Simulation summary

DFT (r2SCAN) run on orthorhombic Al3AgTi2 (Cmmm), +1.5% biaxial strain in the (010) plane finished: unit cell dimension a = 4.013 Å, b = 12.27 Å, cell parameter along the c axis = 3.980 Å, theoretical density = 4.822 g cm⁻³, nearest-neighbor distance averaged over all atoms = 2.818 Å, minimum first-shell distance around Ag = 2.826 Å
DFT (r2SCAN) run on tetragonal Ge3Si (P-4m2), at 2 GPa finished: unit cell dimension a = 3.935 Å, cell parameter along the c axis = 5.555 Å, theoretical density = 4.748 g cm⁻³, nearest-neighbor distance averaged over all atoms = 2.399 Å, minimum first-shell distance around Ge = 2.390 Å, maximum distance from Ge to its first-shell neighbors = 2.427 Å
DFT (r2SCAN) run on tetragonal V2BiYO8 (I-4m2) finished: unit cell dimension a = 7.219 Å, cell parameter along the c axis = 6.361 Å, theoretical density = 5.287 g cm⁻³, nearest-neighbor distance averaged over all atoms = 1.817 Å
DFT (PBEsol) run on trigonal Ga3P2As (P3m1), -0.75% biaxial strain in the (0001) plane finished: unit cell dimension a = 3.867 Å, cell parameter along the c axis = 9.577 Å, theoretical density = 4.634 g cm⁻³, nearest-neighbor distance averaged over all atoms = 2.362 Å, minimum first-shell distance around As = 2.400 Å, maximum distance from As to its first-shell neighbors = 2.443 Å
DFT (PBEsol) run on rhombohedral Ga5Mg (R32) finished: unit cell dimension a = 5.055 Å, cell parameter along the c axis = 14.64 Å, theoretical density = 5.731 g cm⁻³, nearest-neighbor distance averaged over all atoms = 2.918 Å
DFT (r2SCAN) run on tetragonal ZrCdRb2O4 (I-4) finished: unit cell dimension a = 6.195 Å, cell parameter along the c axis = 8.325 Å, theoretical density = 4.558 g cm⁻³, nearest-neighbor distance averaged over all atoms = 2.226 Å, average bond length from Rb to its 4 closest atoms = 2.883 Å
DFT (r2SCAN) run on cubic NbTiBa2O6 (Fm-3m), at 2 GPa finished: unit cell dimension a = 8.068 Å, theoretical density = 6.468 g cm⁻³, nearest-neighbor distance averaged over all atoms = 2.180 Å, minimum first-shell distance around Ti = 2.010 Å, maximum distance from Ti to its first-shell neighbors = 2.010 Å, relative change in volume ΔV/V_0 = -1.074 %
DFT (r2SCAN) run on monoclinic InPd2F8 (C2/m), +0.5% uniaxial strain along [010] finished: unit cell dimension a = 8.997 Å, b = 6.895 Å, cell parameter along the c axis = 4.927 Å, theoretical density = 5.297 g cm⁻³, nearest-neighbor distance averaged over all atoms = 1.971 Å, minimum first-shell distance around In = 2.063 Å